First-principles data

r2SCAN run on low-density amorphous structure of InGaZnO4 at 4.75 grams per cubic centimetre, In atom (neighbours O at 2.00, 2.07, 2.08, 2.21 and 2.22 Å; nearest metal Ga at 2.96 Å; 4.88 Å from the defect) at an O vacancy (charge +1; the missing O was bonded to 2 In and 1 Ga; nearest metals Ga at 1.9 Å, In at 2.0 Å, In at 2.5 Å, Ga at 3.3 Å and In at 3.7 Å) (remark: not checked against measurements; a learned potential made the glass; this method's Ga and In couplings were 30 to 70% too small in two measured radicals; the isotropic part lacks core polarization; this form is never the stable one in HSE06) finished: A_iso(¹¹⁵In) = 48.5 MHz, smallest-magnitude principal value of the ¹¹⁵In hyperfine tensor = 45.0 MHz, ¹¹⁵In hyperfine coupling tensor principal component (intermediate in magnitude) = 45.4 MHz, principal hyperfine parameter A_ii of ¹¹⁵In (largest in magnitude) = 55.2 MHz
LAK on r2SCAN geometries run on a-In–Ga–Zn–O with cation ratio In:Ga:Zn = 1:2:1, In atom (neighbours O at 2.09, 2.14, 2.17, 2.21 and 2.27 Å; nearest metal Ga at 2.97 Å; 2.28 Å from the defect) with the most spin in its sphere at an O vacancy (charge +1; the missing O was bonded to 2 In, 1 Ga and 1 Zn; nearest metals Zn at 2.1 Å, In at 2.2 Å, In at 2.3 Å, Ga at 2.5 Å and In at 3.3 Å) (remark: not checked against measurements; a learned potential made the glass; the isotropic part lacks core polarization; this form is never the stable one in HSE06) finished: A_iso(¹¹⁵In) = 1390 MHz, smallest-magnitude principal value of the ¹¹⁵In hyperfine tensor = 1324 MHz, ¹¹⁵In hyperfine coupling tensor principal component (intermediate in magnitude) = 1329 MHz, principal hyperfine parameter A_ii of ¹¹⁵In (largest in magnitude) = 1516 MHz
LAK on r2SCAN geometries run on a-In–Ga–Zn–O with cation ratio In:Ga:Zn = 3:1:1, In atom (neighbours O at 1.98, 2.04, 2.09 and 2.10 Å; nearest metal In at 3.06 Å; 2.56 Å from the defect) at an O vacancy (charge +1; the missing O was bonded to 4 In; nearest metals In at 2.1 Å, In at 2.2 Å, In at 2.6 Å, In at 2.6 Å and In at 3.7 Å) (remark: not checked against measurements; a learned potential made the glass; the structure isn't a minimum in HSE06; it may ionize in a larger cell; the isotropic part lacks core polarization; this form is never the stable one in HSE06) finished: A_iso(¹¹⁵In) = 86.0 MHz, smallest-magnitude principal value of the ¹¹⁵In hyperfine tensor = 85.0 MHz, ¹¹⁵In hyperfine coupling tensor principal component (intermediate in magnitude) = 86.0 MHz, principal hyperfine parameter A_ii of ¹¹⁵In (largest in magnitude) = 88.0 MHz
LAK on r2SCAN geometries run on a-In–Ga–Zn–O with cation ratio In:Ga:Zn = 4:2:3, In atom (neighbours O at 2.04, 2.08, 2.10, 2.11 and 2.25 Å; nearest metal Zn at 3.11 Å; 5.04 Å from the defect) at an O vacancy (charge +1; the missing O was bonded to 1 In, 1 Ga and 1 Zn; nearest metals Ga at 1.9 Å, Zn at 2.4 Å, In at 2.5 Å, Zn at 2.9 Å and In at 3.5 Å) (remark: not checked against measurements; a learned potential made the glass; it may ionize in a larger cell; the isotropic part lacks core polarization; this form is never the stable one in HSE06) finished: A_iso(¹¹⁵In) = 113 MHz, smallest-magnitude principal value of the ¹¹⁵In hyperfine tensor = 110 MHz, ¹¹⁵In hyperfine coupling tensor principal component (intermediate in magnitude) = 110 MHz, principal hyperfine parameter A_ii of ¹¹⁵In (largest in magnitude) = 119 MHz
r2SCAN run on a-In-Ga-O (cation ratio In:Ga = 1:5), In atom (neighbours O at 2.13, 2.14, 2.16, 2.17, 2.22 and 2.43 Å; nearest metal Ga at 3.06 Å; 3.64 Å from the defect) at an O vacancy (charge +1; the missing O was bonded to 3 Ga; nearest metals Ga at 1.5 Å, Ga at 2.4 Å, Ga at 2.7 Å, Ga at 2.8 Å and Ga at 3.1 Å) (remark: not checked against measurements; a learned potential made the glass; it may ionize in a larger cell; this method's Ga and In couplings were 30 to 70% too small in two measured radicals; the isotropic part lacks core polarization; this form is never the stable one in HSE06) finished: A_iso(¹¹⁵In) = 130 MHz, smallest-magnitude principal value of the ¹¹⁵In hyperfine tensor = 128 MHz, ¹¹⁵In hyperfine coupling tensor principal component (intermediate in magnitude) = 129 MHz, principal hyperfine parameter A_ii of ¹¹⁵In (largest in magnitude) = 134 MHz
LAK on r2SCAN geometries run on a-In-Ga-O (cation ratio In:Ga = 1:2), In atom (neighbours O at 2.12, 2.14, 2.18, 2.21, 2.26 and 2.57 Å; nearest metal Ga at 3.22 Å; 5.01 Å from the defect) at an O vacancy holding one H (charge 0; as H on metal; the missing O was bonded to 2 In and 1 Ga; nearest metals In at 1.8 Å, Ga at 1.9 Å, In at 2.4 Å, Ga at 3.2 Å and Ga at 3.3 Å) (remark: not checked against measurements; a learned potential made the glass; it may ionize in a larger cell; the isotropic part lacks core polarization; this form is never the stable one in HSE06) finished: A_iso(¹¹⁵In) = 71.1 MHz, smallest-magnitude principal value of the ¹¹⁵In hyperfine tensor = 70.6 MHz, ¹¹⁵In hyperfine coupling tensor principal component (intermediate in magnitude) = 70.6 MHz, principal hyperfine parameter A_ii of ¹¹⁵In (largest in magnitude) = 72.1 MHz
LAK on r2SCAN geometries run on amorphous In-Ga-Zn oxide (In:Ga:Zn = 3:1:2), In atom (neighbours O at 2.11, 2.14, 2.15, 2.18 and 2.20 Å; nearest metal In at 3.13 Å; 2.02 Å from the defect) at an O vacancy (charge +1; the missing O was bonded to 3 In; nearest metals In at 2.0 Å, In at 2.0 Å, In at 2.2 Å, Ga at 3.5 Å and Zn at 3.7 Å) (remark: not checked against measurements; a learned potential made the glass; the isotropic part lacks core polarization; this form is never the stable one in HSE06) finished: A_iso(¹¹⁵In) = 721 MHz, smallest-magnitude principal value of the ¹¹⁵In hyperfine tensor = 683 MHz, ¹¹⁵In hyperfine coupling tensor principal component (intermediate in magnitude) = 687 MHz, principal hyperfine parameter A_ii of ¹¹⁵In (largest in magnitude) = 794 MHz
r2SCAN run on a-In–Ga–Zn–O with cation ratio In:Ga:Zn = 1:3:6, In atom (neighbours O at 2.11, 2.12, 2.15 and 2.21 Å; nearest metal Ga at 3.24 Å; 2.31 Å from the defect) with the most spin in its sphere at an O vacancy (charge +1; the missing O was bonded to 3 In and 1 Zn; nearest metals In at 2.3 Å, Zn at 2.5 Å, In at 2.5 Å, In at 2.6 Å and In at 3.0 Å) (remark: not checked against measurements; a learned potential made the glass; it may ionize in a larger cell; this method's Ga and In couplings were 30 to 70% too small in two measured radicals; the isotropic part lacks core polarization; this form is never the stable one in HSE06) finished: A_iso(¹¹⁵In) = 3017 MHz, smallest-magnitude principal value of the ¹¹⁵In hyperfine tensor = 2977 MHz, ¹¹⁵In hyperfine coupling tensor principal component (intermediate in magnitude) = 2980 MHz, principal hyperfine parameter A_ii of ¹¹⁵In (largest in magnitude) = 3094 MHz
LAK on r2SCAN geometries run on a-In–Ga–Zn–O with cation ratio In:Ga:Zn = 1:1:2, In atom (neighbours O at 2.07, 2.08, 2.14 and 2.15 Å; nearest metal In at 3.00 Å; 2.8 Å from the defect) at an O vacancy holding one H (charge 0; as H on metal; the missing O was bonded to 3 In and 1 Zn; nearest metals Zn at 1.9 Å, In at 2.2 Å, In at 2.8 Å, In at 3.4 Å and Zn at 3.8 Å) (remark: not checked against measurements; a learned potential made the glass; the isotropic part lacks core polarization; this form is never the stable one in HSE06) finished: A_iso(¹¹⁵In) = 181 MHz, smallest-magnitude principal value of the ¹¹⁵In hyperfine tensor = 148 MHz, ¹¹⁵In hyperfine coupling tensor principal component (intermediate in magnitude) = 150 MHz, principal hyperfine parameter A_ii of ¹¹⁵In (largest in magnitude) = 246 MHz
HSE06 on r2SCAN geometries run on a-In–Ga–Zn–O with cation ratio In:Ga:Zn = 2:1:2, In atom (neighbours O at 2.10, 2.12, 2.13, 2.20, 2.21 and 2.60 Å; nearest metal Ga at 2.92 Å; 4.95 Å from the defect) at an O vacancy (charge +1; the missing O was bonded to 1 In, 1 Ga and 1 Zn; nearest metals Ga at 1.9 Å, Zn at 2.1 Å, Zn at 2.6 Å, In at 3.0 Å and Ga at 3.7 Å) (remark: not checked against measurements; a learned potential made the glass; this method's Ga and In couplings were 30 to 70% too small in two measured radicals; the isotropic part lacks core polarization; this form is never the stable one in HSE06) finished: A_iso(¹¹⁵In) = 99.0 MHz, smallest-magnitude principal value of the ¹¹⁵In hyperfine tensor = 93.0 MHz, ¹¹⁵In hyperfine coupling tensor principal component (intermediate in magnitude) = 93.0 MHz, principal hyperfine parameter A_ii of ¹¹⁵In (largest in magnitude) = 112 MHz
HSE06 on r2SCAN geometries run on a-In–Ga–Zn–O with cation ratio In:Ga:Zn = 5:1:6, In atom (neighbours O at 2.10, 2.11, 2.12, 2.14 and 2.18 Å; nearest metal Zn at 2.96 Å; 4.4 Å from the defect) at an O vacancy (charge +1; the missing O was bonded to 1 In and 3 Zn; nearest metals Zn at 1.8 Å, In at 2.0 Å, Zn at 2.5 Å, Zn at 2.8 Å and Zn at 3.7 Å) (remark: not checked against measurements; a learned potential made the glass; it may ionize in a larger cell; this method's Ga and In couplings were 30 to 70% too small in two measured radicals; the isotropic part lacks core polarization; this form is never the stable one in HSE06) finished: A_iso(¹¹⁵In) = 52.5 MHz, smallest-magnitude principal value of the ¹¹⁵In hyperfine tensor = 51.1 MHz, ¹¹⁵In hyperfine coupling tensor principal component (intermediate in magnitude) = 51.6 MHz, principal hyperfine parameter A_ii of ¹¹⁵In (largest in magnitude) = 54.7 MHz
r2SCAN run on a-In–Ga–Zn–O with cation ratio In:Ga:Zn = 2:2:1, In atom (neighbours O at 2.08, 2.09, 2.18, 2.27, 2.27 and 2.27 Å; H at 2.35 Å; nearest metal In at 3.16 Å; 2.35 Å from the defect) at interstitial H (charge 0; as H on metal; nearest metals In at 2.3 Å, Ga at 2.3 Å, In at 2.4 Å, Ga at 2.4 Å and Ga at 2.9 Å) (remark: a learned potential made the glass; this method's Ga and In couplings were 30 to 70% too small in two measured radicals; the isotropic part lacks core polarization; this form is never the stable one in HSE06) finished: A_iso(¹¹⁵In) = -137 MHz, smallest-magnitude principal value of the ¹¹⁵In hyperfine tensor = -134 MHz, ¹¹⁵In hyperfine coupling tensor principal component (intermediate in magnitude) = -138 MHz, principal hyperfine parameter A_ii of ¹¹⁵In (largest in magnitude) = -139 MHz
r2SCAN run on a-In-Zn-O (cation ratio In:Zn = 5:1), In atom (neighbours O at 2.13, 2.14, 2.17, 2.22, 2.26 and 2.27 Å; nearest metal In at 3.14 Å; 3.04 Å from the defect) at interstitial H (charge 0; as H on metal; nearest metals Zn at 1.9 Å, Zn at 2.8 Å, Zn at 3.0 Å, In at 3.0 Å and In at 3.1 Å) (remark: a learned potential made the glass; this method's Ga and In couplings were 30 to 70% too small in two measured radicals; the isotropic part lacks core polarization; this form is never the stable one in HSE06) finished: A_iso(¹¹⁵In) = -42.7 MHz, smallest-magnitude principal value of the ¹¹⁵In hyperfine tensor = -41.8 MHz, ¹¹⁵In hyperfine coupling tensor principal component (intermediate in magnitude) = -42.5 MHz, principal hyperfine parameter A_ii of ¹¹⁵In (largest in magnitude) = -43.8 MHz
r2SCAN run on a-In–Ga–Zn–O with cation ratio In:Ga:Zn = 2:3:1, In atom (neighbours O at 2.07, 2.07, 2.16, 2.19 and 2.26 Å; nearest metal Ga at 3.02 Å; 2.3 Å from the defect) at an O vacancy (charge +1; the missing O was bonded to 1 In and 2 Ga; nearest metals Ga at 1.8 Å, In at 2.3 Å, Ga at 2.6 Å, Ga at 3.4 Å and Ga at 3.8 Å) (remark: not checked against measurements; a learned potential made the glass; this method's Ga and In couplings were 30 to 70% too small in two measured radicals; the isotropic part lacks core polarization; this form is never the stable one in HSE06) finished: A_iso(¹¹⁵In) = 379 MHz, smallest-magnitude principal value of the ¹¹⁵In hyperfine tensor = 367 MHz, ¹¹⁵In hyperfine coupling tensor principal component (intermediate in magnitude) = 369 MHz, principal hyperfine parameter A_ii of ¹¹⁵In (largest in magnitude) = 401 MHz
HSE06 on r2SCAN geometries run on a-In–Ga–Zn–O with cation ratio In:Ga:Zn = 5:1:3, In atom (neighbours O at 2.08, 2.15, 2.16, 2.18 and 2.19 Å; nearest metal Zn at 3.16 Å; 5.02 Å from the defect) at an O vacancy (charge +1; the missing O was bonded to 2 In, 1 Ga and 1 Zn; nearest metals In at 2.1 Å, Zn at 2.3 Å, In at 2.6 Å, In at 3.2 Å and Ga at 3.2 Å) (remark: not checked against measurements; a learned potential made the glass; it may ionize in a larger cell; this method's Ga and In couplings were 30 to 70% too small in two measured radicals; the isotropic part lacks core polarization; this form is never the stable one in HSE06) finished: A_iso(¹¹⁵In) = 150 MHz, smallest-magnitude principal value of the ¹¹⁵In hyperfine tensor = 149 MHz, ¹¹⁵In hyperfine coupling tensor principal component (intermediate in magnitude) = 150 MHz, principal hyperfine parameter A_ii of ¹¹⁵In (largest in magnitude) = 151 MHz
r2SCAN run on a-In–Ga–Zn–O with cation ratio In:Ga:Zn = 1:3:2, In atom (neighbours O at 2.03, 2.16, 2.28 and 2.40 Å; nearest metal Ga at 3.04 Å; 1.73 Å from the defect) with the most spin in its sphere at an O vacancy holding one H (charge 0; as H on metal; the missing O was bonded to 2 In and 1 Ga; nearest metals In at 1.7 Å, In at 2.0 Å, Ga at 2.2 Å, Zn at 3.4 Å and Zn at 3.5 Å) (remark: not checked against measurements; a learned potential made the glass; this method's Ga and In couplings were 30 to 70% too small in two measured radicals; the isotropic part lacks core polarization; this form is never the stable one in HSE06) finished: A_iso(¹¹⁵In) = 4654 MHz, smallest-magnitude principal value of the ¹¹⁵In hyperfine tensor = 4563 MHz, ¹¹⁵In hyperfine coupling tensor principal component (intermediate in magnitude) = 4567 MHz, principal hyperfine parameter A_ii of ¹¹⁵In (largest in magnitude) = 4833 MHz
HSE06 on r2SCAN geometries run on a-In–Ga–Zn–O with cation ratio In:Ga:Zn = 3:2:1, In atom (neighbours O at 2.03, 2.05, 2.17, 2.21, 2.32 and 2.47 Å; nearest metal In at 3.07 Å; 4.85 Å from the defect) at an O vacancy holding two H (charge +1; as H2; the missing O was bonded to 2 In, 1 Ga and 1 Zn; nearest metals Ga at 2.0 Å, Zn at 2.6 Å, In at 2.8 Å, In at 3.1 Å and In at 3.6 Å) (remark: not checked against measurements; a learned potential made the glass; it may ionize in a larger cell; this method's Ga and In couplings were 30 to 70% too small in two measured radicals; the isotropic part lacks core polarization; this form is never the stable one in HSE06) finished: A_iso(¹¹⁵In) = 184 MHz, smallest-magnitude principal value of the ¹¹⁵In hyperfine tensor = 182 MHz, ¹¹⁵In hyperfine coupling tensor principal component (intermediate in magnitude) = 182 MHz, principal hyperfine parameter A_ii of ¹¹⁵In (largest in magnitude) = 189 MHz
HSE06 on r2SCAN geometries run on amorphous In-Ga oxide (In:Ga = 1:1), In atom (neighbours O at 2.07, 2.13, 2.13 and 2.18 Å; nearest metal Ga at 2.95 Å; 1.92 Å from the defect) at an O vacancy (charge +1; the missing O was bonded to 2 In and 1 Ga; nearest metals Ga at 1.7 Å, In at 1.9 Å, In at 2.7 Å, Ga at 3.1 Å and Ga at 3.2 Å) (remark: not checked against measurements; a learned potential made the glass; this method's Ga and In couplings were 30 to 70% too small in two measured radicals; the isotropic part lacks core polarization; this form is never the stable one in HSE06) finished: A_iso(¹¹⁵In) = 1390 MHz, smallest-magnitude principal value of the ¹¹⁵In hyperfine tensor = 1329 MHz, ¹¹⁵In hyperfine coupling tensor principal component (intermediate in magnitude) = 1330 MHz, principal hyperfine parameter A_ii of ¹¹⁵In (largest in magnitude) = 1510 MHz
r2SCAN run on a-In–Ga–Zn–O with cation ratio In:Ga:Zn = 2:1:3, In atom (neighbours O at 2.15, 2.17, 2.20 and 2.23 Å; nearest metal Zn at 3.13 Å; 2.0 Å from the defect) with the most spin in its sphere at an O vacancy holding one H (charge 0; as H on metal; the missing O was bonded to 2 In and 2 Zn; nearest metals Zn at 1.9 Å, In at 2.0 Å, Zn at 2.0 Å, In at 2.5 Å and In at 3.5 Å) (remark: not checked against measurements; a learned potential made the glass; it may ionize in a larger cell; this method's Ga and In couplings were 30 to 70% too small in two measured radicals; the isotropic part lacks core polarization; this form is never the stable one in HSE06) finished: A_iso(¹¹⁵In) = 5056 MHz, smallest-magnitude principal value of the ¹¹⁵In hyperfine tensor = 4990 MHz, ¹¹⁵In hyperfine coupling tensor principal component (intermediate in magnitude) = 4993 MHz, principal hyperfine parameter A_ii of ¹¹⁵In (largest in magnitude) = 5184 MHz
LAK on r2SCAN geometries run on amorphous In-Ga-Zn oxide (In:Ga:Zn = 2:1:1), In atom (neighbours O at 2.13, 2.16, 2.28, 2.29 and 2.39 Å; nearest metal Ga at 3.21 Å; 1.94 Å from the defect) with the most spin in its sphere at an O vacancy (charge +1; the missing O was bonded to 3 In and 1 Ga; nearest metals In at 1.9 Å, In at 2.0 Å, Ga at 2.4 Å, In at 2.8 Å and Zn at 3.3 Å) (remark: not checked against measurements; a learned potential made the glass; it may ionize in a larger cell; the isotropic part lacks core polarization; this form is never the stable one in HSE06) finished: A_iso(¹¹⁵In) = 4006 MHz, smallest-magnitude principal value of the ¹¹⁵In hyperfine tensor = 3933 MHz, ¹¹⁵In hyperfine coupling tensor principal component (intermediate in magnitude) = 3935 MHz, principal hyperfine parameter A_ii of ¹¹⁵In (largest in magnitude) = 4148 MHz
LAK on r2SCAN geometries run on amorphous In-Zn oxide (In:Zn = 2:1), In atom (neighbours O at 2.12, 2.15, 2.16, 2.17 and 2.19 Å; nearest metal Zn at 3.05 Å; 4.79 Å from the defect) at an O vacancy (charge +1; the missing O was bonded to 2 In and 1 Zn; nearest metals Zn at 2.0 Å, In at 2.0 Å, In at 2.0 Å, In at 3.6 Å and Zn at 3.6 Å) (remark: not checked against measurements; a learned potential made the glass; the structure isn't a minimum in HSE06; it may ionize in a larger cell; the isotropic part lacks core polarization; this form is never the stable one in HSE06) finished: A_iso(¹¹⁵In) = 53.7 MHz, smallest-magnitude principal value of the ¹¹⁵In hyperfine tensor = 53.0 MHz, ¹¹⁵In hyperfine coupling tensor principal component (intermediate in magnitude) = 53.4 MHz, principal hyperfine parameter A_ii of ¹¹⁵In (largest in magnitude) = 54.5 MHz